Computed values

According to r²SCAN ΔSCF on r²SCAN+rVV10 geometries, an F atom (in F4W; bonded to W; one of 3 alike) of reacted WF6 (split into F4W (on Al and O) and 2 × F (on Al)) on Al2O3(0001) (α phase, clean surface) (coverage 0.73 per nm²) (remark: not checked against measurements; other products may be lower; less sure, as electrons probably drifted into a level that the hole pulls down) has a F 1s core-level shift (CLS) from the line of F bound to W in gas-phase WF6 of -2.89 eV and a core-hole screening part of the F 1s CLS relative to F bonded to W in an isolated WF6 molecule of -1.56 eV.